Zr2GeSiTe2 (P-4m2)
functional: GGA-PBEsol
electron-phonon resistivity at 300 K: 30.4 μΩ cm

Re3N (P-6m2)
functional: r²SCAN
electron-phonon resistivity at 300 K: 14.4 μΩ cm

ScCu2Al (Fm-3m)
functional: GGA-PBEsol
electron-phonon resistivity at 300 K: 14.1 μΩ cm

BaRh2Al9 (P6/mmm)
functional: r²SCAN
electron-phonon resistivity at 300 K: 17.1 μΩ cm

L12 NbIr3
functional: GGA-PBEsol
electron-phonon resistivity at 300 K: 7.6 μΩ cm

Sc2HgH2 (I4/mmm)
functional: r²SCAN
electron-phonon resistivity at 300 K: 32.5 μΩ cm

MgAg5 (P-3m1)
functional: GGA-PBEsol
electron-phonon resistivity at 300 K: 2.7 μΩ cm

NaMgPd2 (P4/mmm)
functional: r²SCAN
electron-phonon resistivity at 300 K: 3.0 μΩ cm